* triclinic BiP6F3 in P-1, no. 2: r2SCAN+rVV10 modulus of rigidity (G) 21 GPa, tensile modulus 54 GPa
* LiAlB2 in R3m: r2SCAN meta-GGA modulus of rigidity (G) 64 GPa, tensile modulus 154 GPa
* orthorhombic MgNiSi in Cmcm, no. 63, ISPIN = 1: r2SCAN meta-GGA modulus of rigidity (G) 80 GPa, tensile modulus 200 GPa
* cubic TbPd2Zn in Fm-3m, no. 225: DFT (PBE) modulus of rigidity (G) 3.5 GPa, tensile modulus 10 GPa
* orthorhombic potassium pentafluorobismuthate(III) in Pnma, no. 62: r2SCAN+rVV10 modulus of rigidity (G) 20 GPa, tensile modulus 51 GPa
* MnAsO4 in Cmmm: r2SCAN+U modulus of rigidity (G) 94 GPa, tensile modulus 238 GPa
* triclinic Ba4Mo9S22 in P1, no. 1: r2SCAN+rVV10 modulus of rigidity (G) 20 GPa, tensile modulus 53 GPa
* hexagonal Pd6AlGe2 in P-62m, no. 189: DFT (PBE) modulus of rigidity (G) 33 GPa, tensile modulus 93 GPa
* orthorhombic ScNiSi in Pnma, no. 62: r2SCAN meta-GGA modulus of rigidity (G) 79 GPa, tensile modulus 199 GPa
* monoclinic lithium metaborate in P2/c, no. 13: r2SCAN+rVV10 modulus of rigidity (G) 35 GPa, tensile modulus 88 GPa
* orthorhombic La4Au3Zn4Si3 in Amm2, no. 38: r2SCAN meta-GGA modulus of rigidity (G) 36 GPa, tensile modulus 96 GPa
* NbFeAs in P-62m: DFT (PBE) modulus of rigidity (G) 79 GPa, tensile modulus 208 GPa
* cubic Laves phase GdMg2: r2SCAN meta-GGA modulus of rigidity (G) 23 GPa, tensile modulus 58 GPa
* rhombohedral Y2Au4InSn in R-3m, no. 166: r2SCAN meta-GGA modulus of rigidity (G) 21 GPa, tensile modulus 59 GPa
* hexagonal CsGdPt6Be2 in P6/mmm, no. 191: r2SCAN meta-GGA modulus of rigidity (G) 27 GPa, tensile modulus 68 GPa
* orthorhombic sodium perrhenate in Cmcm, no. 63: r2SCAN meta-GGA modulus of rigidity (G) 7 GPa, tensile modulus 18 GPa
* orthorhombic CaRhIn2 in Cmcm, no. 63: r2SCAN meta-GGA modulus of rigidity (G) 25 GPa, tensile modulus 66 GPa
* cubic LaNiBi in F-43m, no. 216: r2SCAN meta-GGA modulus of rigidity (G) 40 GPa, tensile modulus 103 GPa
* Mn2NiAu2 in I4/mmm: r2SCAN meta-GGA modulus of rigidity (G) 37 GPa, tensile modulus 101 GPa
* Hf2CS MAX phase in P63/mmc: DFT (PBE) modulus of rigidity (G) 123.1 GPa, tensile modulus 299 GPa
* hexagonal CoNiP in P-62m: r2SCAN meta-GGA modulus of rigidity (G) 98 GPa, tensile modulus 258 GPa
* cubic yttrium hexaboride in Pm-3m, no. 221: r2SCAN meta-GGA modulus of rigidity (G) 86 GPa, tensile modulus 223 GPa; vs expt.: Young's modulus = 383 GPa
* rhombohedral Tl4BaSnTe4 in R-3m, no. 166: r2SCAN+rVV10 modulus of rigidity (G) 12 GPa, tensile modulus 31 GPa
* LaAlF6 in R-3m: r2SCAN meta-GGA modulus of rigidity (G) 46 GPa, tensile modulus 123 GPa